DFT results

Within r2SCAN+rVV10, triclinic C22H30N4O12Zn3 (P-1, no. 2) is found to have a N 2p electron count per atom (filled states) of 3.4, a mean energy of the filled nitrogen 2p states measured from the valence band edge of -5.37 eV, a H 1s electron count per atom (filled states) of 0.6, a mean energy of the filled hydrogen 1s states measured from the valence band edge of -5.43 eV, a Zn 3d electron count per atom (filled states) of 9.9 and a mean energy of the filled zinc 3d states measured from the valence band edge of -4.79 eV.
Within r2SCAN+rVV10 shifted to the HSE06 gap, triclinic C26H24CoN10O4S4 (P-1, no. 2) is found to have a n(0) of 1.89, an ε_∞ of 3.58, a refractive index n (λ = 589 nm) of 2.05, a birefringence Δn at long wavelengths of 0.456, an optical birefringence at 589 nm of 0.750 and a direct absorption onset at α = 1 μm⁻¹ of 2.19 eV.